[DFT-PBEsol] Bi5La3Mg (space group P63/mcm): mass density = 9.30 g/cm³, decomposition energy (negative if stable) = 10 meV/atom, density of states at the Fermi level = 0.58 per eV per atom
[DFT-r2SCAN] AgF3Mg (space group Pnma): E_form = -2.78 eV atom⁻¹
[the study of a defect (r²SCAN+rVV10, along one configuration coordinate)] dry ice (CO2), P(O) center (remark: relaxed again to a volume 8% smaller than its try's): full width at half maximum of the defect emission at 300 K = 0.54 eV, total Huang-Rhys (HR) factor of the defect centre = 2.9
[r²SCAN+rVV10] SnTe3 (space group P4/mmm), (001) facet: surface energy γ = 0.32 J/m^2
[r²SCAN+rVV10] GePbSe2 (space group Pmc21), (010) facet: surface energy γ = 0.45 J/m^2
[DFT-r2SCAN] NdO4V (space group I41/amd) (remark: 4f moments left out): magnetic moment per atom = 0.00 Bohr magnetons per atom
[DFT-r2SCAN] Gd3O24Y13 (space group P1), Te(i) center: relaxation volume Ω_rel of an interstitial tellurium atom = 21.6 Å3, difference in total cell magnetic moment (with minus without one interstitial Te atom) = 0.00 Bohr magnetons
[DFT-r2SCAN] In3Np (space group Pm-3m), (111) facet: molecular H2O adsorption energy (DFT, r2SCAN) = -0.76 eV
[r²SCAN+rVV10] SrYBiSe4 (space group P2/m): E_form = -1.61 eV atom⁻¹
[DFT-r2SCAN] Ga11O15N (space group P1): magnetic moment per atom = 0.00 Bohr magnetons per atom
[G0W0 with spin-orbit coupling] AlLiSe4Zn2 (space group I-42m): computed energy gap = 3.55 eV
[DFT-r2SCAN] C4HfSc5 (space group C2/m), (201) facet: surface energy γ = 1.65 J/m^2
[r²SCAN+rVV10] Bi2Ti4Zn (space group I4/mcm): modulus of rigidity = 51 GPa, Young's modulus (Y) = 128 GPa
[DFT-HSE06] Mo2NaO8Y (space group I-4): computed energy gap = 4.67 eV
[r²SCAN+rVV10] O4Ru (space group C2/c): modulus of rigidity = 12 GPa, Young's modulus (Y) = 28 GPa
[r²SCAN+U] CoO6Si2Zn (space group C2/c): mass density = 4.16 g/cm³, decomposition energy (negative if stable) = 12 meV/atom
[DFT-r2SCAN] Fe3Ni4Ga (space group I4/mmm), (101) surface: surface energy γ = 1.95 J/m^2
[r²SCAN+rVV10] Ag3PmTe3 (space group R-3) (remark: 4f moments left out): magnetic moment per atom = 0.00 Bohr magnetons per atom
[DFT-r2SCAN] O6Pb2TiZr (space group P4mm), Li(i) center: relaxation volume Ω_rel of an interstitial lithium atom = 4.5 Å3, difference in total cell magnetic moment (with minus without one interstitial Li atom) = 0.00 Bohr magnetons
[r²SCAN+rVV10] NaSrBi2 (space group P4/nmm): E_form = -0.59 eV atom⁻¹
[r²SCAN+rVV10] AuCsGeSe3 (space group C2/m): mass density = 5.57 g/cm³, decomposition energy (negative if stable) = -7 meV/atom, cohesive energy per atom = 3.43 eV atom⁻¹
[DFT-r2SCAN] C2Lu3Tl (space group P63/mmc): mass density = 10.87 g/cm³, decomposition energy (negative if stable) = 59 meV/atom, cohesive energy per atom = 5.55 eV atom⁻¹, density of states at the Fermi level = 0.46 per eV per atom
[DFT-r2SCAN] OZnZr3 (space group Cmcm): mass density = 6.96 g/cm³, decomposition energy (negative if stable) = 1 meV/atom, cohesive energy per atom = 5.61 eV atom⁻¹, density of states at the Fermi level = 0.63 per eV per atom
[DFT-r2SCAN] Fe8Mn (space group I4/mmm), (001) facet: surface energy γ = 2.31 J/m^2
[r²SCAN+U] NbO5W (space group P-1): magnetic moment per atom = 0.00 Bohr magnetons per atom
[r²SCAN+U] Mg2MnO6W (space group P-1): modulus of rigidity = 62 GPa, Young's modulus (Y) = 162 GPa
[DFT-r2SCAN] Cr4InSe8 (space group F-43m): magnetic moment per atom = 0.85 Bohr magnetons per atom
[the study of a defect (r²SCAN, against HSE06's band edges)] GeO8Si3 (space group P3221), Ca(i) center: defect formation energy E_f (EF at midgap, most favorable chemical potentials) = 2.17 eV, formation energy of the interstitial with the Fermi level at midgap, referenced to the pure element = -2.52 eV
[DFT-r2SCAN] CdS3Zn2 (space group C2221): E_form = -0.92 eV atom⁻¹
[DFT-HSE06] AlO6SbTh (space group P312): E_form = -2.76 eV atom⁻¹
[DFT-r2SCAN] B16FRh16Sr8 (space group C2), NSP calculation: average volume per atom = 14.9 A^3/atom
[r²SCAN (on a learned potential's structures, which DFT didn't relax again where its forces were small, with any size correction from that potential's own relaxations)] BNaO2 (space group R-3c): diffusion barrier of interstitial copper along the most favourable path = 0.465 eV